Calculated properties

NbC (Fm3̄m), iridium diffusion via vacancies, on C's site, paired with a vacancy of C / optB86b-vdW on r2SCAN geometries (remark: not checked against measurements) / solute-vacancy binding energy (positive if they attract) 0.02 eV
baddeleyite (ZrO₂), Li_Zr, charge -2, spin 1/2, about C1 symmetry, nucleus: O with 3 Zr at 2.03 to 2.18 Å, 2.85 Å from the atom with the most spin / DD-PBE0 on HSE06 geometries (remark: this charge is never the stable one) / isotropic ¹⁷O hyperfine coupling a -5.47 MHz / axial ¹⁷O hyperfine coupling b (A∥ = a + 2b) -5.96 MHz / quadrupole coupling eQVzz/h of ¹⁷O -0.94 MHz / net spin on the atom (in its Voronoi cell) 0.033 electrons
amorphous mixed oxide of indium, gallium and zinc in the atomic proportions 1:4:1, O atom (neighbours Ga at 1.80 Å (which has 4 O), Ga at 1.83 Å (4 O); 2.56 Å from the defect) at interstitial H (charge -1; as H on metal; nearest metals Ga at 1.7 Å, Zn at 1.9 Å, Ga at 2.5 Å, Ga at 2.6 Å and Ga at 3.2 Å) / LAK ΔSCF on r2SCAN geometries (remark: not checked against measurements; a learned potential made the glass; usually not the lowest form at this charge; without the cell's charged background, about 0.2 eV higher per unit of positive charge) / core-level O 1s binding-energy shift (relative to its element's mean in the defect-free film) -0.69 eV
β-Si3N4(10-10) with 4.5 NH2 and 4.5 NH per nm², band of the scissor of NH2 bonded to Si (6 modes per cell) at the reacting site before the step N-H* + HfCl4 → N-HfCl3* + HCl, 1.3 nm² cell / DFT (PBEsol) (remark: not checked against measurements; rough, from few k-points) / infrared intensity (per cell, summed over both in-plane directions) 35 km/mol
amorphous In-Zn oxide (In:Zn = 2:1), In atom (bonded to 5 O at 2.06 to 2.38 Å), defect-free, quenched sample 4 / LAK on r2SCAN geometries (remark: such values missed their lab check, which had only other elements; a learned potential made the glass) / quadrupole coupling C_Q of ¹¹⁵In -313 MHz
C (Fd-3m), Be on C's site next to interstitial H, net spin 1 μB at charge 0 and 0 μB at charge -1 / DFT (r2SCAN) (remark: such values missed their lab check) / emission width at 0 K (electron capture at charge 0) 0.44 eV
SiH₂I₂(ads) → SiHI₂(ads) + H(ads) on iPr-dad-precovered (0.6 nm⁻²) Co/Si-terminated CoSi(100), 1.56 nm² cell, iPr-dad: 1,4-diisopropyl-1,4-diazabutadiene / RPBE//rev-vdW-DF2 (remark: not checked against measurements; an adsorbed state may be short-lived; it may split as it lands) / reaction energy (each species adsorbed separately) -0.05 eV
the gas-phase reaction Cu(guan) → Cu + guan, guan: N,N'-diisopropyl-2-dimethylamidoguanidinato / a collision-limit estimate on CCSD(T)//PBE0-D3(BJ) (remark: not checked against measurements; the program warned about an electronic state) / log10 of an upper bound on the high-pressure rate constant in s⁻¹ (200 °C) -15.0 / log10 of an upper bound on the high-pressure rate constant in s⁻¹ (300 °C) -9.4 / log10 of an upper bound on the high-pressure rate constant in s⁻¹ (400 °C) -5.5
antipolar Pbca phase of HfO₂ with Y and V substituted on 3.12% and 3.12% of the cation sites, respectively, stress-free, one quasi-random Hf30YVO64 cell / DFT (r2SCAN) (remark: not checked against measurements) / shortest edge of the pseudocubic cell 5.005 Å / middle edge of the pseudocubic cell 5.066 Å / longest edge of the pseudocubic cell 5.228 Å
bare, unpassivated NiSi(010) (space group No. 62, Pnma setting, b shortest), surface Si atom (bonded to 4 Ni and Si, and to Sn of the adsorbate; 0.1 Å above the adsorbate-free surface's top heavy atom) beside intact adsorbed Sn(NMe2)4, coverage 0.44 per nm² / r2SCAN on r2SCAN+rVV10 geometries (remark: the thin slab distorts; the surface is metastable, as it has a lower form; at best metastable, as a reacted form is lower) / Bader charge of Si (ground state) 0.16 e / Bader charge of Si (with the core hole, counting its charge) -0.57 e
Hf₀.₅Zr₀.₅O₂:Sc,W (12.5 and 6.25 cat%, respectively) in the monoclinic P21/c phase, stress-free, one quasi-random Hf13Zr13Sc4W2O64 cell / r2SCAN+rVV10 / effective coordination number of Sc 6.6 / mean bond length of Sc 2.149 Å / effective coordination number of Hf 6.7 / mean bond length of Hf 2.124 Å / effective coordination number of Zr 6.6 / mean bond length of Zr 2.134 Å
WC (P-6m2), Os migration by the vacancy mechanism, on C's site, paired with a vacancy of C / PBEsol on r2SCAN geometries (remark: the same calculation in r2SCAN missed its lab check; an upper bound) / activation energy of diffusion at a fixed vacancy concentration 2.26 eV